DFT results

1. MnIr<sub>4</sub>Al<sub>5</sub> in P4/mmm, #123: r²SCAN (remark: metallic, and in good metals electrons carry most of the heat) bulk over shear modulus 1.66, longitudinal sound speed 5.49 km/s, transverse sound speed 3.17 km/s, mean sound speed 3.52 km/s, Debye temperature 440 K, minimum lattice thermal conductivity 1.2 W/(m K)